Computed values

According to r2SCAN+D3(BJ), C10H4Br2N4S4 (space group P21/c) (at 4 GPa) has a maximum distance from S to its first-shell neighbors of 1.722 angstrom and a volumetric change of -16.14 %.